Crystal  Space group  Functional  Result
Pd4Si  I4/m, no. 87  G0W0 from r²SCAN  τ_e at 2 eV (G₀W₀) 7.7 fs; electron IMFP at 2 eV (G0W0) 7.1 nm; electron IMFP at 5 eV (G0W0) 1.69 nm; G0W0 hole lifetime at 2 eV 3.6 fs; hot-hole inelastic mean free path λ_h at 2 eV from one-shot GW 0.6 nm
BaGeO6Te  P312, no. 149  r²SCAN+U  shear modulus 50 GPa; E 129 GPa
GeN2Sr2  Cmce, no. 64  r²SCAN, Reuss's bound at 300 K  r2SCAN Reuss-averaged bulk modulus at 300 K 62.6 GPa
ZnAlPSe  R3m  HSEsol  high-frequency dielectric constant 6.72; lowest Γ-point optical vibrational wavenumber 81 cm^-1; max. Gamma-point phonon frequency (incl. LO/TO splitting) 484 cm^-1